Computed values

Crystal	Case	Functional	Remark	Effective phonon energy ħΩ in charge state 0, along the 0/-1 configuration coordinate [meV]	Energy released on relaxing charge state -1 from the equilibrium geometry of charge state 0 to its own [eV]	Huang–Rhys factor S for relaxation in charge state -1 from the geometry of charge state 0	Effective phonon energy ħΩ in charge state -1, along the 0/-1 configuration coordinate [meV]	Full width at half maximum of the emission band at 0 K for electron capture at charge 0 [eV]
GaN	Be_Ga–B_Ga pair, net magnetization 1 μB (q = 0), 0 μB (q = -1)	DFT-r2SCAN	the pair isn't bound at some charges; such values missed their lab check	38	0.95	21	41	0.42